Simulation summary

interstitial O near the interface of non-crystalline Al2O3 on β-Ga2O3(-201), 0.7 Å into the β-Ga2O3 from interface 1, bonded to 1 Al + 1 Ga + 1 O at charge +1, bonded to 3 Al at charge -2 by HSE06 hybrid DFT (remark: one site in one model; the defect moves or rebonds away from this site; its depth differs with its charge; this method missed its lab check) → defect transition energy (0/-2) measured upward from the top of the β-Ga2O3 valence band 3.08 eV, transition level below conduction band of β-Ga2O3 (0/-2) 1.11 eV, E_t − E_v (0/-2), a-Al2O3 2.40 eV, E_C − E_t (0/-2, a-Al2O3) 3.04 eV
an O vacancy near the interface of amorphous SiO2 on β-Ga2O3(010), 0.8 Å into the β-Ga2O3 from interface 1, at a site bonded to 2 Ga + 1 Si by TASK (remark: one site in one model; a metastable level in HSE06; the same calculation in HSE06 missed its lab check) → defect transition energy (+1/0) measured upward from the top of the β-Ga2O3 valence band 2.36 eV